Calculated properties

| crystal | space group | case | functional | result |
|---|---|---|---|---|
| In2PbBr6 | R3 | - | DFT (r2SCAN) | lattice constant a 7.545 Å; c-axis lattice parameter 18.68 Å; mass per unit volume 4.956 g/cm^3; nearest-neighbor distance averaged over all atoms 2.794 Å |
| MgAgSe2O6 | C2/m | +2.4% uniaxial strain along [100] | DFT (r2SCAN) | lattice constant a 8.537 Å; unit-cell edge length b 5.426 Å; c-axis lattice parameter 6.436 Å; mass per unit volume 4.311 g/cm^3; nearest-neighbor distance averaged over all atoms 1.769 Å; minimum first-shell distance around Mg 2.030 Å |